{"formula": "alpha-Al2O3", "case": "C–C defect pair (CO–CO), charge +1, spin 1/2, about C1 symmetry, nucleus: Al with 5 O at 1.86 to 1.97 Å and 1 C at 2.04 Å, 2.78 Å from the atom with the most spin", "xc": "DD-PBE0 on HSE06 geometries", "Voronoi spin population of the atom [electrons]": 0.046}
{"formula": "a-InZnO (In:Zn = 1:5)", "case": "O atom (neighbours Zn at 1.91 Å (which has 4 O), Zn at 1.96 Å (3 O), Zn at 2.03 Å (4 O), In at 2.16 Å (5 O); 2.51 Å from the defect) at an O vacancy (charge 0; the missing O was bonded to 1 In and 3 Zn; nearest metals Zn at 1.7 Å, Zn at 1.7 Å, Zn at 1.7 Å, In at 2.5 Å and In at 3.4 Å)", "xc": "r2SCAN", "remark": "such values missed their lab check; a learned potential made the glass", "¹⁷O NMR quadrupolar coupling parameter C_Q [MHz]": 2.01, "ηQ": 0.89}
{"formula": "(2×1)-reconstructed Si(100) surface with each dimer capped by one NH2 and one H and all NH2 on the same side of the row", "case": "band of the rock of NH2 bonded to Si (2 modes per cell) at the reacting site before the step N-H* + Hf(NEtMe)4 → N-Hf(NEtMe)3* + HNEtMe, lateral cell size 1.2 nm²", "xc": "r2SCAN+rVV10", "remark": "not checked against measurements", "IR intensity per cell from the dynamic dipole normal to the surface [km/mol]": 0.1}
{"formula": "reaction Ru(C6H6)(tmm)* → Ru(cyclo[CCHCHCHCHCH])(tmm)* + H* on Ru(0001) precovered with 7.5 CO per nm²", "case": "1.59 nm² cell, tmm: trimethylenemethane", "xc": "r2SCAN+rVV10//rev-vdW-DF2", "remark": "the same calculation in rev-vdW-DF2 missed its lab check on clean surfaces' barriers; any barrier to entering the layer is left out", "transition-state energy referenced to the vapor-phase reactant [eV]": -1.28}
{"formula": "a-InGaZnO4 model prepared by cooling at 3 K/ps", "case": "In atom (bonded to 6 O; 3.58 Å from the defect) at interstitial H (charge +1; as a hydroxyl; nearest metals Ga at 2.3 Å, Ga at 2.6 Å, In at 2.8 Å, Zn at 2.9 Å and In at 3.0 Å)", "xc": "r2SCAN", "remark": "not checked against measurements; a learned potential made the glass; includes a lasting rearrangement of the glass; without the cell's charged background, about 0.2 eV higher per unit of positive charge; with the core hole its sign may differ", "In 1s XPS binding energy shift (initial-state approximation) referenced to the mean of all In sites in the defect-free film [eV]": -0.69, "initial-state ΔBE(In 1s) vs. the same atom without the defect [eV]": -0.24}
{"formula": "Sn segregated to the coincidence interface between Ru(0001) and Si-terminated 3C-SiC(111)", "case": "areal solute density 1/0.76 nm⁻², commensurate 4:3 surface cells, θ = 30°, ε(SiC) = 1.4%, 1.4%", "xc": "r2SCAN", "remark": "this method missed its lab check; an idealized interface, with no sites tried inside the SiC", "change in Griffith work of interfacial separation per solute atom (Rice-Wang, negative if embrittling), solute on the ruthenium fracture surface [eV]": -1.66, "change in work of separation per unit area (solute on the Ru fracture surface) [J/m2]": -0.35}
{"formula": "hydroxylated wurtzite ZnO(0001) with a bridging OH density of 5.6 × 10¹⁴ cm⁻²", "case": "surface Zn atom (bonded to 4 O; 1.2 Å below the adsorbate-free surface's top heavy atom; one of 2 alike) beside the adsorbed product of the step O-H* + O-InMe2* → (O)2InMe* + CH4 (earlier: InMe3 binds at O-H and loses Me as CH4), surface concentration Γ = 0.92 nm⁻²", "xc": "HSE06 ΔSCF on r2SCAN+rVV10 geometries", "remark": "its lab check passed, but had no case like this; the slab has an unscreened polarization field; the slab's own field lowers the top's lines by roughly 0.2 eV against the substrate's; the product may have lower forms", "XPS chemical shift of Zn 2p3/2 from the substrate component [eV]": 0.54}
{"formula": "the gas-phase dissociative ionization e⁻ + Si(CH2tBu)F3 → Si(CH2tBu)F2 + F⁺ + 2 e⁻", "xc": "CCSD(T)//ωB97X-D3(BJ)", "remark": "not checked against measurements", "thermochemical threshold at 0 K [eV]": 24.41}